Calculated properties

| crystal | symmetry | system | theory | result |
|---|---|---|---|---|
| hafnium cobalt nickel silicide (Hf2CoNi3Si4) | C222, orthorhombic | (100) plane strained biaxially by -1.5% | SevenNet-l3i5 (machine-learned potential) | E(ε) − E(0) 5.288 meV per atom; average in-plane normal stress (+ tensile, − compressive) -4.124 GPa |
| hafnium titanium nitride (Hf3TiN4) | Pmm2, orthorhombic | -0.75% strain applied along the [001] axis | PBE | E(ε) − E(0) 0.953 meV per atom; stress along the uniaxial loading direction (positive for tension) -3.493 GPa |
| Na6SbBi | P-6m2, hexagonal | [0001] axis strained by +2%, remaining dimensions unchanged | revPBE | E(ε) − E(0) 1.331 meV per atom; stress along the uniaxial loading direction (positive for tension) 0.701 GPa |
| magnesium cadmium zinc oxide (MgCdZn2O4) | P3m1, trigonal | (0001) plane strained biaxially by +0.75% | r2SCAN | E(ε) − E(0) 0.744 meV per atom; average in-plane normal stress (+ tensile, − compressive) 1.293 GPa |
| InAlPSb | Pmm2 | +1.5% biaxial strain in the (010) plane, other dimensions held | SevenNet-l3i5+D3(BJ) (machine-learned potential) | E(ε) − E(0) 5.379 meV per atom; average in-plane normal stress (+ tensile, − compressive) 2.052 GPa |
| niobium iron germanide (NbFe6Ge6) | P6/mmm, hexagonal | under +1.5% shear between [1-100] and [0001] | PET-OMat-S (machine-learned potential) | E(ε) − E(0) 0.681 meV per atom; shear component of the stress tensor 1.058 GPa |
| Pt3NiAl4 | R3 | -1.5% uniaxial strain along [11-20] | PBE | E(ε) − E(0) 2.045 meV per atom; stress along the uniaxial loading direction (positive for tension) -3.074 GPa |
| NaFeAs | P4/nmm | +2.4% biaxial strain in the (001) plane | MACE-MPA-0 (machine-learned potential) | E(ε) − E(0) 6.070 meV per atom; average in-plane normal stress (+ tensile, − compressive) 2.320 GPa |
| In2S2Se | Cc, monoclinic | -4.5% biaxial strain parallel to (001), zero out-of-plane strain | PET-MAD-S 1.6 (machine-learned potential) | E(ε) − E(0) 60.96 meV per atom; average in-plane normal stress (+ tensile, − compressive) -10.29 GPa |
| K2As2SnS6 | P-3, trigonal | +1.5% strain applied along the [11-20] axis | rev-vdW-DF2 | E(ε) − E(0) 0.909 meV per atom; stress along the uniaxial loading direction (positive for tension) 0.803 GPa |
| Zr2TiGeO8 | Cm, monoclinic | (100) plane strained biaxially by +3% | rigid-ion Morse (force field) | E(ε) − E(0) 19.93 meV per atom; average in-plane normal stress (+ tensile, − compressive) 7.694 GPa |
| titanium molybdenum silicide (Ti3MoSi4) | Pm, monoclinic | +1% strain applied along the [010] axis | PET-MAD-S 1.6 (machine-learned potential) | E(ε) − E(0) 0.705 meV per atom; stress along the uniaxial loading direction (positive for tension) 1.622 GPa |
| tungsten molybdenum silicide (WMo2Si6) | C222, orthorhombic | [001] axis strained by -2.4%, remaining dimensions unchanged | PET-OMAD-S+D3(BJ) (machine-learned potential) | E(ε) − E(0) 9.966 meV per atom; stress along the uniaxial loading direction (positive for tension) -10.81 GPa |
| hafnium tungsten oxide (HfWO5) | Pm, monoclinic | (100) plane strained biaxially by +1.5% | PBEsol | E(ε) − E(0) 3.856 meV per atom; average in-plane normal stress (+ tensile, − compressive) 3.151 GPa |
| Ge9Si | R3m, rhombohedral | +2.4% biaxial strain parallel to (0001), zero out-of-plane strain | LDA | E(ε) − E(0) 13.45 meV per atom; average in-plane normal stress (+ tensile, − compressive) 3.926 GPa |
| In4Ga3PAs6 | R3m | -1.5% uniaxial strain along [0001] | PBE | E(ε) − E(0) 1.868 meV per atom; stress along the uniaxial loading direction (positive for tension) -1.462 GPa |
| indium sulfide (In2S3) | R-3c, rhombohedral | (11-20) plane strained biaxially by -1.5% | PET-OMat-S (machine-learned potential) | E(ε) − E(0) 3.360 meV per atom; average in-plane normal stress (+ tensile, − compressive) -1.593 GPa |
| Nb5Ti3N8 | P2/m | -1% uniaxial strain along [010] | MACE-MPA-0 (machine-learned potential) | E(ε) − E(0) 0.838 meV per atom; stress along the uniaxial loading direction (positive for tension) -2.592 GPa |
| Al4Sb3As | Amm2 | +0.8% biaxial strain in the (001) plane | PET-OMAD-S (machine-learned potential) | E(ε) − E(0) 0.880 meV per atom; average in-plane normal stress (+ tensile, − compressive) 0.639 GPa |
| cesium manganese sulfide (Cs2MnS2) | Ibam, orthorhombic | +1.5% strain applied along the [001] axis | PET-OMat-S+D3(BJ) (machine-learned potential) | E(ε) − E(0) 0.908 meV per atom; stress along the uniaxial loading direction (positive for tension) 0.593 GPa |
| SnSiO4 | P21/c, monoclinic | +2.4% biaxial strain parallel to (001), zero out-of-plane strain | rigid-ion Morse (force field) | E(ε) − E(0) 20.26 meV per atom; average in-plane normal stress (+ tensile, − compressive) 12.48 GPa |
| tin silicide (SnSi7) | P-43m, cubic | (001) plane strained biaxially by -0.5% | AM05 | E(ε) − E(0) 0.529 meV per atom; average in-plane normal stress (+ tensile, − compressive) -0.742 GPa |
| HfZrGe2O8 | I-4 | +1% uniaxial strain along [110] | PBE | E(ε) − E(0) 0.802 meV per atom; stress along the uniaxial loading direction (positive for tension) 2.582 GPa |
| GeSi11 | Cm | -1.6% biaxial strain in the (001) plane | PBEsol | E(ε) − E(0) 6.087 meV per atom; average in-plane normal stress (+ tensile, − compressive) -3.045 GPa |